DFT results

1. cubic Laves phase YPt2(100) on tetragonal ZnGa2Te4(100): r²SCAN+rVV10 (remark: this method failed a lab check: work of separation) work of separation 1.86 J/m²
2. largely disordered AuBa on a-HfO2: r²SCAN (remark: a learned potential made the glass; this method failed its lab check) effective work function 3.245 eV
3. cubic InP(100)/cubic CdSe(100) interface, coincidence cell 4: r²SCAN+rVV10 valence offset (film less substrate) 0.05 eV
4. Pm-3m TmAu(110) on Pm-3m LaPd3(110): r²SCAN+rVV10 work of separation 3.24 J/m², shortest distance across 2.58 Å, contact potential -0.65 eV
5. P-3m1 HfS2(0001) on Fm-3m PbSe(100): r²SCAN+rVV10 work of separation 0.36 J/m², shortest distance across 3.45 Å, interface dipole 0.58 eV
6. zinc-blende BeTe(110) on tetragonal CuAlSe2(110): r²SCAN+rVV10 work of separation 1.17 J/m², shortest distance across 2.20 Å, interface dipole -0.08 eV
7. C15 YRh2(100) on HfO2(010) (Pbca): r²SCAN+rVV10 shortest distance across 2.19 Å, interface dipole -0.38 eV
8. Pnma IrGe(101) on P63mc BeO(10-10): r²SCAN+rVV10 shortest distance across 2.00 Å, interface dipole 1.03 eV
9. tetragonal TaO2(100) on chalcopyrite AgAlTe2(101): r²SCAN+rVV10 (remark: this method failed a lab check: work of separation) work of separation 0.58 J/m²
10. orthorhombic PtSi(011) on orthorhombic Pd2B(101): r²SCAN+rVV10 work of separation 2.41 J/m², shortest distance across 2.05 Å, contact potential -0.18 eV
11. β-Al0.25In0.25Ga1.5O3/β-In0.5Al0.5GaO3 heterostructure, coherently strained to (010)-oriented β-Ga2O3: a dielectric-dependent hybrid+SOC electron barrier from the first layer into the second -0.120 eV, calculated first layer's gap 5.016 eV, calculated second layer's gap 4.691 eV
12. Al0.4375Ga0.5625As/GaAs0.8125Sb0.1875 on In0.5625Ga0.4375P(110): HSE06+SOC electron barrier from the first layer into the second -0.301 eV, hole barrier from the first layer into the second -0.514 eV, calculated first layer's gap 1.815 eV, calculated second layer's gap 1.000 eV